Formula, System, Theory, Remark, ⁴⁷Ti Fermi contact term a_iso [MHz]
rutile titanium dioxide, "Ti-site Ta, charge 0, spin 1/2, about C2v symmetry, nucleus: Ti with 6 O at 1.86 to 2.03 Å, 2.86 Å from the atom with the most spin, the higher in isotropic coupling's size of 2 such", DD-PBE0 on HSE06 geometries, "hardly checked against measurements for such a metal; the defect's images may have set the spin's place; much of the isotropic part may be the PAW potential's error; the orbital term is left out, and may be large", 3.08
AlN (aluminum nitride), "Ti-Hf pair (Ti_Al–Hf_Al), charge 0, spin 1, about C1 symmetry, nucleus: Ti with 4 N at 1.99 to 2.11 Å, part of the defect and with the most spin", r²SCAN on HSE06 geometries, "transition-metal guests' couplings missed their lab check; much of the isotropic part may be the PAW potential's error; the orbital term is left out, and may be large; in a test radical the isotropic part was over 25% off the all-electron value", -0.56
baddeleyite (zirconia), "Ti-La pair (Ti_Zr–La_Zr), charge -2, spin 1/2, about C1 symmetry, nucleus: Ti with 7 O at 1.92 to 2.66 Å, part of the defect and with the most spin", hybrid DFT (HSE06), "transition-metal guests' couplings missed their lab check; much of the isotropic part may be the PAW potential's error; the orbital term is left out, and may be large", 44.9